Calculated properties

plattnerite (lead(IV) oxide), Al atom occupying a Pb lattice site (AlPb), 1 in 8; DFT (PBEsol); substitution energy E_sub -3.21 eV
calcium scandium boride CaScB4 [P6/mmm, hexagonal], Zr atom occupying a Sc lattice site (ZrSc), 1 in 4; r2SCAN meta-GGA; N(E) within ~0.4 eV of EF 0.226 states/eV per atom
ordered ZnS0.4Se0.2Te0.4 [Cm, monoclinic], I atom occupying a S lattice site (IS) (site 1 of 2), 1 in 6; r²SCAN+D4+SOC (remark: doubtful: it includes the strain energy of another functional's geometry); substitution energy E_sub 2.42 eV
ZnC4H4O4 [C2, monoclinic], N atom occupying a C lattice site (NC) (3-fold site), 1 in 16; DFT (PBEsol) (remark: doubtful); computed widest gap in the density of states around EF 2.385 eV
2H delafossite copper gallium oxide; r2SCAN meta-GGA; computed widest gap in the density of states around EF 1.290 eV; computed highest occupied to lowest unoccupied eigenvalue gap 1.290 eV; vs experiment: CuGaO2 (phase not stated): optical gap = 3.6 eV (direct absorption edge, at F and L points)
FeCo2Ni [P4/mmm], Ga substituting for Fe, 1 in 8; BEEF-vdW (remark: doubtful: it includes the strain energy of another functional's geometry); substitution energy E_sub -0.31 eV
BaCa3Sb2O [I4mm]; HSE06 hybrid DFT; K0 38 GPa
Ru2CoNi2Al5 [P4/mmm], (110) surface, 4.2 Å film; PBEsol+DMFT; maximum dynamically screened moment of a d shell in the paramagnetic state 0.578 μB; largest instantaneous d-shell moment m_inst 1.457 μB; quasiparticle mass enhancement 1.582